| Compound | Space group | Theory | Volume [Å³/atom] |
|---|---|---|---|
| WGaSi | C2 | r2SCAN meta-GGA | 14 |
| BaMgFe4O8 | P-31m | HSE06 hybrid DFT | 13 |